[DFT-r2SCAN] ScHfRhZn (F-43m): density of states within about 0.4 eV of the Fermi level = 0.603 states/eV per atom
[DFT (LDA)] Mg3VRh4 (P4/mmm), (110) surface, 8.6 Å film: net magnetic moment = 0.00 μB per atom
[DFT-HSE06] BiCuS2 (Fdd2), (010) surface, 9.7 Å film: mean distance to the nearest neighbour = 2.341 Å, distance between the film's outermost nuclei = 8.692 Å, shortest distance between two atoms = 2.244 Å
[DFT-r2SCAN] PtCo2Si2, thin (100)-oriented layer, about 13 Å thick (on the ordered crystal's own axes), with Ir for the outermost Co: work function = 4.90 eV
[revTPSS] Si5C (P-3m1), point defect B_{C}, 1 in 6: density of states within about 0.4 eV of the Fermi level = 0.099 states/eV per atom
[DFT-HSE06] CdYbNa2Sb2 (Pmc21), point defect Ga_{Cd}, 1 in 4: calculated widest gap near the Fermi level = 0.268 eV, calculated gap between filled and empty levels = 0.000 eV
[DFT-HSE06] TiCaP2O8 (C2/m): calculated widest gap near the Fermi level = 4.158 eV, calculated gap between filled and empty levels = 4.158 eV
[DFT (LDA)] Ru3Ta2 (I4/mmm) (remark: doubtful: it includes the strain energy of another functional's geometry): formation energy = -0.19 eV per atom
[DFT-r2SCAN] ZnHgBe2Se4 (Cm): formation energy = -0.66 eV per atom
[MACE-MPA-0 (machine-learned potential)] Mg3IrCu2 (P-3m1), neutral Cu-on-Mg antisite (next to 5 Cu and 3 Ir), 48-atom cell, from the pure elements: formation energy = 0.77 eV
[DFT (LDA)] NiCoCa2N2 (Pmmm), point defect Ir_{Co}, 1 in 4 (remark: doubtful): net spin moment of the cell = 0.541 μB
[MS-PBEl] AlGeO3 (P-31m), (10-10) surface, 12.6 Å film: ionization potential = 6.58 eV
[optB86b-vdW] BaMn2Al9 (P6/mmm), Sn substituting for Al (2-fold site), 11.1% Sn: density of states within about 0.4 eV of the Fermi level = 0.498 states/eV per atom, spin polarisation near the Fermi level = -30.62 %, net spin moment of the cell = 2.234 μB, largest spin moment on one atom = 1.128 μB
[DFT (LDA)] Sc6GeAs2Te3 (P-1), point defect Te_{Sc}^0 (next to 1 As, 2 Ge and 3 Te), 36-atom cell, from the pure elements (remark: doubtful: it includes the strain energy of another functional's geometry): formation energy = 3.08 eV
[DFT-r2SCAN] MgGeN2 (I-42d): volume = 11.7 Å³ per atom
[DFT (LDA)] Pt6Sr2BSb (R-3m), point defect C_{B}, 1 in 4 (remark: doubtful: it includes the strain energy of another functional's geometry): substitution energy = 1.83 eV
[DFT-HSE06] Mn2Fe4CoPd5 (Pmm2) (remark: not the ground state): net magnetic moment = 2.04 μB per atom
[DFT (LDA)] Al3Zn, thin (110)-oriented layer, about 8 Å thick ({100} on the underlying cubic axes), with In for the outermost Al: work function = 4.10 eV
[DFT (LDA)] Al2ZnGeN4 (I-42m), point defect Bi_{Zn}, 1 in 5 (remark: doubtful: it includes the strain energy of another functional's geometry): substitution energy = 5.68 eV
[mTASK] MnRb3H5 (I4/mcm), point defect Co_{Mn}, 1 in 4 (remark: not the ground state): net spin moment of the cell = 18 μB, largest spin moment on one atom = 4.551 μB
[DFT (LDA)] CsBH4 (F-43m), (001) surface, 14.4 Å film: ionization potential = 6.38 eV
[SG4] CaAu6Zn6 (P6/mmm), neutral Zn vacancy, 39-atom cell: density of states within about 0.4 eV of the Fermi level = 0.334 states/eV per atom
[DFT-r2SCAN] BiIrZr6Sb (P-6): volume = 22.3 Å³ per atom
[r²SCAN+rVV10] CoNiAu2Sn8 (I4/mmm): calculated band gap = 0.00 eV
[DFT (LDA)] Rb2AgAuH6 (I4/mmm), neutral Ag vacancy, 40-atom cell, from the pure elements (remark: doubtful: it includes the strain energy of another functional's geometry): formation energy = 1.26 eV
[r²SCAN+SOC] SnGa2Au2 (P63/mmc): volume = 20.2 Å³ per atom
[r²SCAN+rVV10] ZnCd2Mg2S5 (Imm2), point defect Te_{S} (site 5 of 5), 1 in 15 (remark: doubtful: it includes the strain energy of another functional's geometry): substitution energy = 1.34 eV
[DFT-PBEsol] Al4Cu3Pt2 (P2/m), point defect Pd_{Cu} (next to 5 Al, 2 Cu and 3 Pt), 1 in 12: substitution energy = -1.13 eV
[DFT-r2SCAN] Al3GaIn2Sb6 (P1): calculated widest gap near the Fermi level = 0.912 eV, calculated gap between filled and empty levels = 0.912 eV
[DFT-r2SCAN] Ba2Nb2O7 (Cmc21), Hf substituting for Nb (6-fold site), 1 in 8: net spin moment of the cell = 1 μB, largest spin moment on one atom = 0.494 μB
[AM05] Zr3IrN (Cmcm), neutral B interstitial, 30-atom cell, from the pure elements (remark: doubtful: it includes the strain energy of another functional's geometry): formation energy = -0.07 eV
[DFT-HSE06] theta-TaN, point defect As_{N}, 1 in 18: density of states within about 0.4 eV of the Fermi level = 0.030 states/eV per atom